RPBE-D3//r²SCAN+rVV10 gives aniline adsorbed on fluorinated α-Al2O3(0001), with 15.3 bridging F per nm² (not dissociated, surface concentration 0.73E14 cm-2) (remark: not checked against measurements) an adsorption energy, defined as E(adsorbate/surface) − E(surface) − E(free adsorbate) of -0.44 eV. r²SCAN+rVV10 predicts that aniline adsorbed on amorphous SiO2 with 4.1 OH per nm² (coverage 0.69 per nm², intact) (remark: this method missed its lab check; one small patch, and a learned potential made the glass; the surface is metastable, as it has a lower form) has an adsorption energy, defined as E(adsorbate/surface) − E(surface) − E(free adsorbate) of -1.13 eV. r²SCAN+rVV10 predicts that ZrCp(NMe2)3 adsorbed on Si(111), with one CH3 on each top Si atom (not dissociated, surface concentration 0.87E14 cm-2) (remark: not checked against measurements) has an adsorption energy, defined as E(adsorbate/surface) − E(surface) − E(free adsorbate) of -0.58 eV. rev-vdW-DF2//r²SCAN+rVV10 gives Hf(NMe2)4 adsorbed on fluorinated monoclinic HfO2(-111), with 18.3 F per nm² (not dissociated, surface concentration 0.76E14 cm-2) (remark: not checked against measurements; the surface is metastable, as it has a lower form; a bond of the surface opens) an adsorption energy, defined as E(adsorbate/surface) − E(surface) − E(free adsorbate) of -2.03 eV.